DFT results

crystal	space group	case	theory	remark	d_min(Fe–Te), q = -1 [Å]	distance of the Fe atom from the lattice site, charge -1 [Å]
rhombohedral Bi2Te3	R-3m	Fe on Bi's site	DD-RSH-CAM	this charge state isn't settled	2.90	0.11